{"compound": "ordered Sn0.125Ge0.75Si0.125", "space_group": "R3m, rhombohedral", "method": "WC", "V/N [Å³/atom]": 25}
{"compound": "CaCdAlSi2", "space_group": "P3m1, trigonal", "method": "MACE-MPA-0 (machine-learned potential)", "V/N [Å³/atom]": 23}
{"compound": "Li2BiNbO6", "space_group": "P4/m, tetragonal", "system": "at 16 GPa", "method": "LDA (VWN)", "computed band gap Eg [eV]": 0.4}
{"compound": "Hf2TiSiO8", "space_group": "I-4m2, tetragonal", "method": "PET-OMat-S+D3(BJ) (machine-learned potential)", "V/N [Å³/atom]": 11}
{"compound": "ordered In0.75Ga0.25Se", "space_group": "Cmmm, orthorhombic", "system": "+3% uniaxial strain along [001]", "method": "r²SCAN", "maximum distance from Ga to its first-shell neighbors [Å]": 2.978, "mean strain normal to the load axis [%]": -1.125}
{"compound": "La3TiAl2O9", "space_group": "P4/mmm", "system": "+2% uniaxial strain along [110]", "method": "vdW-DF", "total magnetic moment per atom [Bohr magnetons per atom]": 0.0}
{"compound": "MnCoB2", "space_group": "Pmn21, orthorhombic", "system": "+1% uniaxial strain along [100]", "method": "PET-OMat-S (machine-learned potential)", "V/N [Å³/atom]": 8}
{"compound": "ordered In0.5Ga0.5Sb", "space_group": "Ima2, orthorhombic", "method": "SevenNet-0 (machine-learned potential)", "ΔEf [eV per atom]": -0.1}
{"compound": "Sc2CO", "space_group": "P3m1, trigonal", "system": "on the lattice of Ga2CO", "method": "PBE", "average nearest-neighbor distance [Å]": 2.002, "⟨d⟩ from the Sc site to its 4 NNs [Å]": 2.027}
{"compound": "delafossite LuAgO2", "system": "+1% uniaxial strain along [11-20]", "method": "PET-OMat-S (machine-learned potential)", "remark": "without LO-TO splitting", "highest Γ-point phonon frequency [cm⁻¹]": 597}
{"compound": "InAsO4", "space_group": "P3121", "method": "PBEsol", "lattice parameter a [Å]": 5.073, "c [Å]": 12.17, "density ρ [g/cm³]": 4.662, "average nearest-neighbor distance [Å]": 1.768}
{"compound": "GaAl3Te4", "space_group": "I-42m", "method": "PW91", "remark": "doubtful: it includes the strain energy of another functional's geometry", "ΔEf [eV per atom]": -0.1}
{"compound": "MgZnO2", "space_group": "P3m1", "system": "+2% biaxial strain in the (11-20) plane", "method": "LDA", "V/N [Å³/atom]": 12}
{"compound": "HfSnO4", "space_group": "I41md, tetragonal", "method": "optB86b-vdW", "remark": "doubtful: it includes the strain energy of another functional's geometry", "ΔEf [eV per atom]": -2.8}
{"compound": "LaBiAl2O6", "space_group": "Fm-3m, cubic", "method": "PBEsol", "V/N [Å³/atom]": 11}
{"compound": "CdHgZn2S4", "space_group": "P3m1, trigonal", "method": "PBEsol", "effective mass of electrons [m₀]": 0.08}